DFT results

## bare RuAl(110), ordered monolayer of the sulfonic acid C8H18O3S (R-SO3H → RSO3* + ½ H2, R = octyl)
rev-vdW-DF2 results
remark: this kind of calculation missed its lab check; r2SCAN+rVV10's magnetism here may be an artefact
packing density with the lowest energy per molecule (out of 3.19 and 3.99): 3.99 molecules/nm²

## bare hexagonal La2O3(0001), ordered monolayer of the sulfonic acid C4H10O3S (R-SO3H → RSO3* + H*, R = butyl, H* on a surface anion)
optB88-vdW on rev-vdW-DF2 geometries results
remark: this kind of calculation missed its lab check; at one density or more, includes a rearrangement of the surface
packing density with the lowest energy per molecule (out of 2.99, 3.74 and 4.99): 2.99 molecules/nm²

## pristine AlN(10$\bar{1}$0), ordered monolayer of the phosphonic acid C4H11O3P (R-PO(OH)2 → RPO3H* + H*, R = butyl, H* on a surface anion)
r2SCAN+rVV10 on rev-vdW-DF2 geometries results
remark: this kind of calculation missed its lab check; at one density or more, protons moved, so the layer isn't quite the equation's product; at one density or more, the molecules pull a cation off the surface, and may etch it
packing density with the lowest energy per molecule (out of 2.59, 3.24 and 4.32): 3.24 molecules/nm²

## pristine NiAl(110), ordered monolayer of the carboxylic acid C13H26O2 (R-COOH → RCOO* + ½ H2, R = dodecyl)
optB88-vdW on rev-vdW-DF2 geometries results
remark: this kind of calculation missed its lab check
packing density with the lowest energy per molecule (out of 3.46 and 4.33): 4.33 molecules/nm²

## bare W(110) surface, ordered monolayer of the carboxylic acid C7HF5O2 (R-COOH → RCOO* + ½ H2, R = pentafluorophenyl)
r2SCAN+rVV10 on rev-vdW-DF2 geometries results
remark: this kind of calculation missed its lab check; at one density or more, a carboxylate has bent over, and binds through its carbon too
packing density with the lowest energy per molecule (out of 2.83, 3.54 and 4.04): 4.04 molecules/nm²

## surface-hydroxylated alpha-Al$_2$O$_3$(0001) with bridged OH groups at an areal density of 15.3 nm⁻², ordered monolayer of the aminosilane C10H16F9NSi (O-H* + R-SiMe2(NMe2) → O-SiMe2R* + HNMe2, R = 1H,1H,2H,2H-perfluorohexyl)
rev-vdW-DF2 results
remark: this kind of calculation missed its lab check
packing density with the lowest energy per molecule (out of 2.04, 2.56 and 3.41): 2.04 molecules/nm²

## pristine m-ZrO$_2$(001), ordered monolayer of the amine C18H39N (R-NH2 → RNH2*, R = octadecyl)
BEEF-vdW on rev-vdW-DF2 geometries results
remark: this kind of calculation missed its lab check; at one density or more, includes a rearrangement of the surface
packing density with the lowest energy per molecule (out of 2.48 and 3.73): 2.48 molecules/nm²

## bare Ti(0001) surface, ordered monolayer of the phosphonic acid C8H19O3P (R-PO(OH)2 → RPO3H* + ½ H2, R = octyl)
optB88-vdW on rev-vdW-DF2 geometries results
remark: this kind of calculation missed its lab check; r2SCAN+rVV10's magnetism here may be an artefact; at one density or more, without spin, though the layer may be magnetic; at one density or more, a packing with broken molecules is lower, so the layer may not last; at one density or more, a packing that reacted further is lower, so the layer may not last
packing density with the lowest energy per molecule (out of 3.37, 3.85 and 4.49): 4.49 molecules/nm²

## bare Co(0001), ordered monolayer of the carboxylic acid C12H24O3 (R-COOH → RCOO* + ½ H2, R = 11-hydroxyundecyl)
rev-vdW-DF2 results
remark: this kind of calculation missed its lab check
packing density with the lowest energy per molecule (out of 3.81, 4.76 and 5.44): 5.44 molecules/nm²

## α-quartz SiO2(0001) with 9.7 geminal silanols per nm², ordered monolayer of the aminosilane C15H36N2Si (O-H* + R-SiMe2(NMe2) → O-SiMe2R* + HNMe2, R = 11-aminoundecyl)
optB88-vdW on rev-vdW-DF2 geometries results
remark: this kind of calculation missed its lab check
packing density with the lowest energy per molecule (out of 1.95, 2.44 and 3.25): 1.95 molecules/nm²

## pristine MgO(100), ordered monolayer of the sulfonic acid C8H18O3S (R-SO3H → RSO3* + H*, R = octyl, H* on a surface anion)
r2SCAN+rVV10 on rev-vdW-DF2 geometries results
remark: this kind of calculation missed its lab check
packing density with the lowest energy per molecule (out of 3.25, 3.79 and 4.55): 3.25 molecules/nm²

## bare θ-TaN(0001), ending in Ta, ordered monolayer of the carboxylic acid C19H38O2 (R-COOH → RCOO* + ½ H2, R = octadecyl)
rev-vdW-DF2 results
remark: this kind of calculation missed its lab check; at one density or more, a carboxylate has bent over, and binds through its carbon too; at one density or more, a packing with broken molecules is lower, so the layer may not last
packing density with the lowest energy per molecule (out of 3.84, 4.48 and 5.38): 3.84 molecules/nm²

## bare Al(111) surface, ordered monolayer of the phosphonic acid C12H27O3P (R-PO(OH)2 → RPO3H* + ½ H2, R = dodecyl)
optB88-vdW on rev-vdW-DF2 geometries results
remark: this kind of calculation missed its lab check
packing density with the lowest energy per molecule (out of 3.63, 4.15 and 4.84): 3.63 molecules/nm²

## hexagonal 4H-SiC(0001) with one OH per top-layer Si, ordered monolayer of the aminosilane C11H19NSi (O-H* + R-SiMe2(NMe2) → O-SiMe2R* + HNMe2, R = benzyl)
r2SCAN+rVV10 on rev-vdW-DF2 geometries results
remark: this kind of calculation missed its lab check; on the hexagonally stacked one of this polytype's two terraces
packing density with the lowest energy per molecule (out of 2.04, 2.44 and 3.05): 2.04 molecules/nm²

## bare tetragonal SrTiO3(001), TiO2-ended, ordered monolayer of the thiol C18H38S (R-SH → RS* + H*, R = octadecyl, H* on a surface anion)
BEEF-vdW on rev-vdW-DF2 geometries results
remark: this kind of calculation missed its lab check; at one density or more, protons moved, so the layer isn't quite the equation's product
packing density with the lowest energy per molecule (out of 3.3 and 4.95): 4.95 molecules/nm²

## pristine TiN(100), ordered monolayer of the phosphonic acid C11H25O4P (R-PO(OH)2 → RPO3H* + ½ H2, R = 11-hydroxyundecyl)
r2SCAN+rVV10 on rev-vdW-DF2 geometries results
remark: this kind of calculation missed its lab check
packing density with the lowest energy per molecule (out of 3.2, 3.74 and 4.48): 4.48 molecules/nm²

## bare Rh(111) surface, ordered monolayer of the alcohol C4H10O (R-OH → RO* + ½ H2, R = butyl)
rev-vdW-DF2 results
remark: this kind of calculation missed its lab check
packing density with the lowest energy per molecule (out of 4.02, 4.6 and 5.36): 4.02 molecules/nm²

## bare Au(111) surface, ordered monolayer of the phosphonic acid C18H39O3P (R-PO(OH)2 → RPO3* + H2, R = octadecyl)
BEEF-vdW on rev-vdW-DF2 geometries results
remark: this kind of calculation missed its lab check; without the herringbone reconstruction
packing density with the lowest energy per molecule (out of 3.43, 3.92 and 4.58): 3.43 molecules/nm²

## bare wurtzite ZnO(10-10), ordered monolayer of the carboxylic acid C12H24O2 (R-COOH → RCOO* + H*, R = undecyl, H* on a surface anion)
rev-vdW-DF2 results
remark: this kind of calculation missed its lab check
packing density with the lowest energy per molecule (out of 2.98, 3.98 and 4.47): 2.98 molecules/nm²